Simulation summary

| formula | space group | system | theory | remark | result |
|---|---|---|---|---|---|
| trigonal YLaLiC3O9F | P3m1 | - | SevenNet-l3i5 (machine-learned potential) | - | energy of formation -2.36 eV/atom |
| hexagonal MoNb2Ta2P5 | P-6m2 | - | PET-OMat-S (machine-learned potential) | - | lowest optical phonon at the zone centre (negative if imaginary) 82.37 cm⁻¹ |
| Co3Ga2Ge | Cmmm | - | r²SCAN | - | volume 11.7 Å³/atom |
| tetragonal TaGeAs | I4mm | - | PBEsol | - | density of states within about 0.2 eV of the Fermi level 0.412 states/eV per atom; mean Fermi velocity 7.157 10⁵ m/s; shear modulus (Hill average) 110.5 GPa; Young's modulus (Hill average) 268.6 GPa; elastic constant C11 270.7 GPa; elastic constant C12 124.9 GPa |
| cubic Tl2SCl6 | Fm-3m | - | LDA | - | computed band gap 1.61 eV |
| orthorhombic ZrGe | Cmcm | +3% biaxial strain in the (001) plane | HSE06 | - | lowest optical phonon at the zone centre (negative if imaginary) 91.06 cm⁻¹ |
| tetragonal Cu2SrS2 | I4/mmm | - | PBEsol0 | - | computed band gap 2.80 eV |
| TiGeTe4 | P21212 | - | HSE06 | doubtful: the cell and its end members may not have kept one structure | energy of mixing from GeTe2 and TiTe2 in the Pbcn structure 43.96 meV/atom |